DFT results

[DFT (r2SCAN)] rock salt tantalum carbide, Pt substitutional on Ta (Pt_{Ta}), 1 out of 16: cell length a = 4.466 Å, average bond length at the dopant site (6 nearest neighbors) = 2.248 Å, atomic volume change ΔΩ/Ω_0 = 0.304 %
[DFT (r2SCAN)] Co5Si3 (P63/mcm, no. 193), Al substitutional on Co (Al_{Co}) (8-fold site), 1 out of 20: cell length a = 6.655 Å, lattice constant c = 4.649 Å, average bond length at the dopant site (8 nearest neighbors) = 2.454 Å, atomic volume change ΔΩ/Ω_0 = 1.934 %
[DFT (r2SCAN)] Ta2Ni2GeSi (Pmc21): cell length a = 3.704 Å, b-axis lattice constant = 7.085 Å, lattice constant c = 6.224 Å, mass density = 11.79 g/cm^3, mean nearest-neighbor separation = 2.413 Å, shortest interatomic distance = 2.268 Å
[r2SCAN+D3(BJ)] HfSn3S2Se6 (Pm): cell length a = 6.547 Å, b-axis lattice constant = 3.767 Å, lattice constant c = 12.38 Å